Au1 Cu2 La2 in #127, Co atom occupying a Cu lattice site (CoCu), 1 in 12 by r2SCAN+rVV10 => DOS near E_F (about ±0.4 eV) 0.708 states/eV per atom
ScAu2Al in Fm-3m by DFT (PBEsol) => DOS near E_F (about ±0.4 eV) 0.410 states/eV per atom
Ir5 Rh3 in #65, Pt atom occupying a Rh lattice site (PtRh) (next to 10 Ir and 2 Rh), 1 in 12 by optB88-vdW => DOS near E_F (about ±0.4 eV) 1.133 states/eV per atom
Ag1 Pt2 Se4 in #141, N atom occupying a Se lattice site (NSe), 1 in 16 by HSE06 hybrid DFT => DOS near E_F (about ±0.4 eV) 0.351 states/eV per atom
B1 Fe6 Si2 in #157, neutral Fe antisite on the Si site (FeSi), 27-atom cell by r2SCAN+rVV10 => DOS near E_F (about ±0.4 eV) 0.481 states/eV per atom, degree of spin polarisation around E_F -48.23 %, net μ_spin per cell 44.03 Bohr magnetons, largest atomic spin magnetic moment 2.909 Bohr magnetons
F6 K1 Pd1 Rb2 in #87 by DFT (PBEsol) => DOS near E_F (about ±0.4 eV) 0.303 states/eV per atom
Ge1 Si7 in #166 by GFN1-xTB (tight binding) => DOS near E_F (about ±0.4 eV) 0.728 states/eV per atom
Al2 Cu1 Zr1 in #12, Nb atom occupying a Zr lattice site (NbZr) (16-fold site), 1 in 9 by DFT (PBEsol) => DOS near E_F (about ±0.4 eV) 0.306 states/eV per atom